Calculated properties

Q: What does r²SCAN give for TlAg2VS4 in I-42m?
A: The VBM-referenced center of mass of the occupied V 3d partial DOS is -2.95 eV, the 3p-projected electron count per S site in the occupied bands is 4.7 and the VBM-referenced center of mass of the occupied S 3p partial DOS is -3.12 eV.

Task: estimate the r2SCAN+rVV10 result for GaPbRbTe3 in No. 63.
Answer: VBM-referenced center of mass of the occupied Ga 4s partial DOS -6.89 eV, 4p-projected electron count per Ga site in the occupied bands 1.9, 5s-projected electron count per Te site in the occupied bands 1.7, VBM-referenced center of mass of the occupied Te 5s partial DOS -10.77 eV, 5p-projected electron count per Te site in the occupied bands 4.5 and VBM-referenced center of mass of the occupied Te 5p partial DOS -2.12 eV

Q: What does r2SCAN+rVV10 give for CsTaVS5 in P-1?
A: The VBM-referenced center of mass of the occupied S 3p partial DOS is -2.92 eV.

Q: What does r²SCAN give for SnZnAsP in No. 160?
A: The VBM-referenced center of mass of the occupied As 4s partial DOS is -11.20 eV, the 4p-projected electron count per As site in the occupied bands is 3.7, the VBM-referenced center of mass of the occupied As 4p partial DOS is -3.37 eV, the 3p-projected electron count per P site in the occupied bands is 4.3 and the VBM-referenced center of mass of the occupied P 3p partial DOS is -2.76 eV.

Task: estimate the r2SCAN+rVV10 result for MgGdKSe3 in No. 63.
Answer: VBM-referenced center of mass of the occupied Se 4p partial DOS -1.50 eV

Task: estimate the r²SCAN result for CuBiS2 in No. 6.
Answer: VBM-referenced center of mass of the occupied S 3p partial DOS -3.62 eV

Q: What does r2SCAN+rVV10 give for BiRbGeSe3 in No. 11?
A: The VBM-referenced center of mass of the occupied Ge 4s partial DOS is -7.24 eV, the 4p-projected electron count per Ge site in the occupied bands is 2.2, the 4p-projected electron count per Se site in the occupied bands is 4.6 and the VBM-referenced center of mass of the occupied Se 4p partial DOS is -2.29 eV.

Q: What does r2SCAN+rVV10 give for ReTeSCl4 in No. 82?
A: The VBM-referenced center of mass of the occupied S 3p partial DOS is -3.79 eV, the 3p-projected electron count per Cl site in the occupied bands is 5.4 and the VBM-referenced center of mass of the occupied Cl 3p partial DOS is -2.31 eV.

Task: estimate the r2SCAN+rVV10 result for CuLa2RbSe3S in No. 63.
Answer: VBM-referenced center of mass of the occupied Cu 3d partial DOS -1.48 eV, 4p-projected electron count per Se site in the occupied bands 4.8, VBM-referenced center of mass of the occupied Se 4p partial DOS -2.14 eV, 3p-projected electron count per S site in the occupied bands 4.9 and VBM-referenced center of mass of the occupied S 3p partial DOS -2.60 eV

Task: estimate the r²SCAN result for ordered CuIn0.5Ga0.5Se2 in No. 121.
Answer: VBM-referenced center of mass of the occupied Ga 4s partial DOS -7.88 eV, 4p-projected electron count per Ga site in the occupied bands 1.7, 4p-projected electron count per Se site in the occupied bands 4.6 and VBM-referenced center of mass of the occupied Se 4p partial DOS -3.82 eV

Task: estimate the r2SCAN+rVV10 result for PaHgRb2Cl6 in No. 146.
Answer: VBM-referenced center of mass of the occupied Pa 5f partial DOS -1.64 eV, 3p-projected electron count per Cl site in the occupied bands 5.4 and VBM-referenced center of mass of the occupied Cl 3p partial DOS -4.05 eV

Q: What does r²SCAN give for wurtz-kesterite ZnLi2GeSe4?
A: The VBM-referenced center of mass of the occupied Se 4p partial DOS is -1.80 eV.

Q: What does r2SCAN+rVV10 give for AcK2CsCl6 in No. 14?
A: The VBM-referenced center of mass of the occupied Ac 5f partial DOS is -0.55 eV, the 3p-projected electron count per Cl site in the occupied bands is 5.6 and the VBM-referenced center of mass of the occupied Cl 3p partial DOS is -0.61 eV.

Task: estimate the r2SCAN+rVV10 result for HgPbAg2Br6 in No. 146.
Answer: VBM-referenced center of mass of the occupied Hg 5d partial DOS -6.43 eV, 4p-projected electron count per Br site in the occupied bands 5.5 and VBM-referenced center of mass of the occupied Br 4p partial DOS -2.53 eV

Task: estimate the r2SCAN+rVV10 result for K2MgPa2Se6 in C2/m.
Answer: VBM-referenced center of mass of the occupied Se 4p partial DOS -3.00 eV

Task: estimate the r2SCAN+rVV10 result for VAgTl2Se4 in No. 70.
Answer: VBM-referenced center of mass of the occupied V 3d partial DOS -2.18 eV, 4p-projected electron count per Se site in the occupied bands 4.5 and VBM-referenced center of mass of the occupied Se 4p partial DOS -2.23 eV

Task: estimate the r2SCAN+rVV10 result for In2Sr5As6 in No. 55.
Answer: VBM-referenced center of mass of the occupied As 4p partial DOS -2.03 eV

Q: What does r2SCAN+rVV10 give for In3PS3 in Pmn21?
A: The VBM-referenced center of mass of the occupied S 3p partial DOS is -2.50 eV.

Task: estimate the r2SCAN+rVV10 result for TlNaIBr in No. 160.
Answer: VBM-referenced center of mass of the occupied Br 4p partial DOS -1.83 eV

Q: What does r2SCAN+rVV10 give for K2Tl3InCl6 in C2/m?
A: The VBM-referenced center of mass of the occupied In 5s partial DOS is -2.25 eV, the 5p-projected electron count per In site in the occupied bands is 0.8, the 3p-projected electron count per Cl site in the occupied bands is 5.6 and the VBM-referenced center of mass of the occupied Cl 3p partial DOS is -2.64 eV.

Task: estimate the r2SCAN+U+rVV10 result for MnTlCl3 in No. 62.
Answer: VBM-referenced center of mass of the occupied Cl 3p partial DOS -2.48 eV

Task: estimate the r²SCAN result for PaMn2Li3Se6 in No. 12.
Answer: VBM-referenced center of mass of the occupied Se 4p partial DOS -2.51 eV

Task: estimate the r2SCAN+rVV10 result for UBr2Cl2 in No. 12.
Answer: VBM-referenced center of mass of the occupied Cl 3p partial DOS -3.33 eV

Task: estimate the r2SCAN+rVV10 result for AgAcRaS3 in No. 12.
Answer: VBM-referenced center of mass of the occupied S 3p partial DOS -1.77 eV

Q: What does r2SCAN+rVV10 give for Rb3SiTe3 in No. 12?
A: The VBM-referenced center of mass of the occupied Te 5p partial DOS is -1.25 eV.

Q: What does r2SCAN+U+rVV10 give for MnPb2SrCl8 in No. 10?
A: The VBM-referenced center of mass of the occupied Cl 3p partial DOS is -2.08 eV.

Task: estimate the r2SCAN+rVV10 result for ordered Cs0.5Rb1.5ThTe3 in No. 12.
Answer: VBM-referenced center of mass of the occupied Th 5f partial DOS -0.96 eV, 5s-projected electron count per Te site in the occupied bands 1.7, VBM-referenced center of mass of the occupied Te 5s partial DOS -9.87 eV, 5p-projected electron count per Te site in the occupied bands 4.8 and VBM-referenced center of mass of the occupied Te 5p partial DOS -1.38 eV

Q: What does r2SCAN+rVV10 give for CdDy2Te4 in No. 227?
A: The VBM-referenced center of mass of the occupied Te 5p partial DOS is -1.97 eV.

Q: What does r²SCAN give for Ag2GeS3 in No. 44?
A: The VBM-referenced center of mass of the occupied S 3p partial DOS is -3.62 eV.

Task: estimate the r2SCAN+rVV10 result for La2BaS4 in No. 122.
Answer: VBM-referenced center of mass of the occupied S 3p partial DOS -1.66 eV

Task: estimate the r2SCAN+rVV10 result for PbFr2PoSe in No. 11.
Answer: VBM-referenced center of mass of the occupied Se 4p partial DOS -1.20 eV

Q: What does r2SCAN+rVV10 give for Hg2BiLiS4 in No. 121?
A: The VBM-referenced center of mass of the occupied S 3p partial DOS is -2.59 eV.